Calculated properties

r2SCAN meta-GGA gives LiBe4N3 (space group R-3m) a bulk elastic modulus of 165 GPa.

r2SCAN meta-GGA predicts that CoNi5Si3 (space group Amm2) has a bulk elastic modulus of 221 GPa.

r2SCAN meta-GGA gives Zr2IrPd5 (space group P4/mmm) a bulk elastic modulus of 201 GPa.

r²SCAN+rVV10 predicts that Ge3Ir2Te3 (space group R-3) has a bulk elastic modulus of 110 GPa.

r²SCAN+D4 gives TeS4O14 (space group P21/c) a bulk elastic modulus of 18 GPa.

r2SCAN meta-GGA predicts that Ca4ScAsS4 (space group P4/nmm) has a bulk elastic modulus of 66 GPa.

r2SCAN meta-GGA predicts that BiRhO3 (space group R3c) has a bulk elastic modulus of 146 GPa.

r²SCAN+U gives FeO2 (space group I-42d) a bulk elastic modulus of 21 GPa.

r2SCAN meta-GGA predicts that TlBiO4 (space group P21/c) has a bulk elastic modulus of 121 GPa.

r2SCAN meta-GGA predicts that YScTi2Fe6Al2 (space group Pm) has a bulk elastic modulus of 107 GPa.

r2SCAN meta-GGA gives Sc3Zr3Si2P4S24Cl (space group P1) a bulk elastic modulus of 12 GPa.

r2SCAN meta-GGA predicts that Co4Pd6Pt4Be (space group I4/mmm) has a bulk elastic modulus of 201 GPa.